B3N2P (I-4m2), (100) surface, 6.9 Å film | rev-vdW-DF2 | EA: 4.70 eV